DFT results

Within WC, HfTa2C2Si (P-3m1, no. 164) is found to have a mean density of states in a window of roughly ±0.2 eV centred on E_F of 0.601 states/eV per atom.
HfTa3Si4 (Pmm2) (at 5 GPa) was studied in GGA-PBE, where its mean density of states in a window of roughly ±0.2 eV centred on E_F equals 0.427 states/eV per atom.
Within GGA-PBEsol, ordered W0.5Mo0.5N (Pmc21, no. 26) (-2.4% (010) biaxial strain, out-of-plane dimension fixed) is found to have a mean density of states in a window of roughly ±0.2 eV centred on E_F of 0.391 states/eV per atom and a ⟨σ_∥⟩ (tension positive) of -26.03 GPa.
TaW (Cmmm, no. 65) (-4.5% uniaxial deformation along [010], cell otherwise fixed) was studied in r²SCAN, where its mean density of states in a window of roughly ±0.2 eV centred on E_F equals 0.690 states/eV per atom, its mean Fermi velocity ⟨v_F⟩ equals 6.839 10⁵ m/s, its strain energy E_s equals 38.31 meV atom⁻¹ and its σ (uniaxial, tension positive) equals -17.25 GPa.
Within GGA-PBE, Ti2VPtGe4 (Pm, no. 6) (at a pressure of 4 GPa) is found to have a mean density of states in a window of roughly ±0.2 eV centred on E_F of 0.548 states/eV per atom.
TaWC2 (P4/mmm, no. 123) ((001)-plane biaxial strain: -1.2%) was studied in GGA-PBE, where its mean density of states in a window of roughly ±0.2 eV centred on E_F equals 0.396 states/eV per atom, its mean Fermi velocity ⟨v_F⟩ equals 8.355 10⁵ m/s and its ⟨σ_∥⟩ (tension positive) equals -10.84 GPa.
VNbO4 (Cmmm, no. 65) was studied in WC, where its mean density of states in a window of roughly ±0.2 eV centred on E_F equals 0.574 states/eV per atom, its electron spin polarization in an energy window around E_F equals 82.97 % and its maximum spin magnetic moment on a single atom equals 1.482 μB.
gamma-MoC (P-6m2) was studied in MS2, where its mean density of states in a window of roughly ±0.2 eV centred on E_F equals 0.199 states/eV per atom, its mean Fermi velocity ⟨v_F⟩ equals 5.630 10⁵ m/s, its isotropically averaged Drude plasma energy equals 4.072 eV, its Drude plasma frequency for light polarized in the basal plane equals 4.224 eV, its ħω_p,c equals 3.750 eV and its ρ_0λ averaged over transport directions equals 17.59 10⁻¹⁶ Ω m².